First-principles data

r²SCAN gives Be(OH)2 (P212121) a density of 1.96 g/cm³, an energy above competing phases of -8 meV/atom and a cohesive energy of 4.64 eV/atom. When it is measured, the density is 1.92 g/cm³ (behoite (β)) and the cohesive energy is 517.98 kcal/mol (single crystal, atomization enthalpy at 298.15 K).

r²SCAN predicts that La₃Ga₃Al₂SnO₁₄ (P321) has a density of 5.61 g/cm³, an energy above competing phases of 18 meV/atom and a cohesive energy of 5.95 eV/atom.